Computed values

[r2SCAN] Cs₂NaGaP₂ [Ibam, No. 72]: ε_elec from r2SCAN = 6.12
[r2SCAN] Sr2BN2(N3) [R-3m]: ε_elec from r2SCAN = 3.11
[r2SCAN] cubic barium zirconate [Pm3̄m, No. 221]: ε_elec from r2SCAN = 4.48; vs expt.: electronic permittivity = 4
[r2SCAN] La₂CeO₅ [C2/c, No. 15]: ε_elec from r2SCAN = 4.60